At the DFT-r2SCAN level, Mg₅NiO₆ (C2/m) shows a volume of 9.2 Å³/atom.
At the DFT-PBEsol level, YRu₂AlSi (I4mm) shows a resistivity times mean free path, ρλ (in the basal plane) of 31.23 10⁻¹⁶ Ω m², a resistivity times mean free path, ρλ (along c) of 102.9 10⁻¹⁶ Ω m², a Poisson's ratio (Hill average) of 0.348, a longitudinal speed of sound in a polycrystal of 5.527 km/s, a transverse speed of sound in a polycrystal of 2.669 km/s and an elastic Debye temperature of 347.3 K.